Calculated properties

formula, symmetry, system, method, remark, result
trigonal AlB₃P₂As₂, P3m1, -, DFT-HSE06, -, density of states within about 0.4 eV of the Fermi level 0.087 states/eV per atom
cubic Ti₃Sn, Pm-3m, -, DFT-r2SCAN, -, lattice constant a 4.154 Å
SrMgPdAg, R3m, "(11-20) surface, 4.6 Å film", DFT-PBEsol, -, surface energy 0.83 J/m²
inverse Heusler Mn₂CoSi, -, -, DFT (LDA), -, theoretical band gap 0.00 eV
(100)-oriented orthorhombic LaFeSi₂ surface, Cmcm, thickness t = 8.2 Å, BEEF-vdW, -, magnetic moment 0.50 μB per atom
orthorhombic InAlBSb₃, Imm2, "neutral Va_Al center, 30-site supercell, all Δμ = 0 relative to the elemental phases", DFT-PBEsol, -, formation energy 1.04 eV
(110)-oriented tetragonal Ti₄FePd₃ surface, P4/mmm, thickness t = 10.0 Å, HSE12s, -, theoretical band gap 0.00 eV
Sr2Ag2In, C2/c, -, PET-MAD-S 1.6 (machine-learned potential), -, lowest optical phonon at the zone centre (negative if imaginary) 58.12 cm⁻¹
(100)-oriented tetragonal CaRu₂C₂ surface, I4/mmm, thickness t = 3.8 Å, HISS+SOC, -, theoretical band gap 0.00 eV
(100)-oriented tetragonal YTe₂ surface, P4/nmm, thickness t = 6.6 Å, DFT-PBEsol, -, theoretical band gap 0.00 eV
tetragonal ZrWN, P4/nmm, "neutral Va_Zr center, 24-site supercell, all Δμ = 0 relative to the elemental phases", DFT-r2SCAN, -, formation energy 2.21 eV
TaVMn, Imma, "neutral V-on-Ta antisite, 36-atom cell", DFT-PBEsol, -, spin polarisation near the Fermi level 1.19 %; net spin moment of the cell 0.553 μB; largest spin moment on one atom 0.428 μB
SnGe2, Imma, "(100) surface, 8.4 Å film, hydrogen-capped", HSEsol, doubtful: this k-mesh is coarse for a metal, ionization energy 4.70 eV
(110)-oriented orthorhombic NpSb₂ surface, Cmce, thickness t = 4.3 Å, DFT-PBEsol, -, mean distance to the nearest neighbour 2.963 Å; distance between the film's outermost nuclei 2.755 Å; shortest distance between two atoms 2.906 Å
orthorhombic VSnO₄, Cmmm, -, DFT-HSE06, -, volume 10.8 Å³ per atom
(110)-oriented orthorhombic Rb₂PdF₃Br surface, Amm2, thickness t = 7.2 Å, DFT-PBEsol, "doubtful: the cells may differ in a second way, such as a distortion that only some of them made, so their differences needn't come from the stated change", electron affinity 3.26 eV